Simulation summary

With PBEsol, we obtain for a neutral C vacancy (site 2 of 2) in TaNbC2 (R3m) (28-atom cell) a DOS near EF (about ±0.4 eV) of 0.272 states/eV per atom.